Calculated properties

## Cu$_2$CdGeSe$_2$Te$_2$ [Fmm2]
DFT-PBEsol results
bulk modulus: 59 GPa

## Sc$_4$RuZnGa$_2$ [R-3m], (10-10) face, 5.3 Å thick
DFT-r2SCAN results
density of states within about 0.2 eV of the Fermi energy: 0.646 states/eV per atom

## berndtite (SnS$_2$) [P-3m1], free-standing 2D crystal, N = 3 layers
r2SCAN+D3(BJ) results
avg. NN distance r$_{NN}$: 2.569 Å
distance between the outermost atomic planes: 14.87 Å
mean interlayer distance: 5.971 Å

## PdGaF$_6$ [P-1], neutral vacant fluorine site (Va$_{F}$) (site 3 of 3), 32 atoms per supercell, pure elements as reference
DFT-HSE06 results
remark: doubtful: it includes the strain energy of another functional's geometry
E$_{form}$: 1.34 eV

## Cs$_3$PS$_3$ [R3m], neutral vacant sulfur site (Va$_{S}$), 28-site supercell
DFT-HSE06 results
calculated largest gap near E$_F$: 1.821 eV
calculated E$_{gap}$ (HOMO-LUMO): 1.821 eV

## Pt$_5$AgSi [P4/mmm]
LAK results
density of states within about 0.4 eV of the Fermi energy: 0.672 states/eV per atom

## Cs2AuMnBr6 [I4/mmm], (100) surface, 15.4 Å film
HISS results
ionization potential: 7.27 eV

## fluorite-type NiSi$_2$, cadmium incorporated on the silicon sublattice (Cd$_{Si}$), 1 of 32 replaced
r2SCAN+SOC results
remark: doubtful
density of states within about 0.4 eV of the Fermi energy: 0.271 states/eV per atom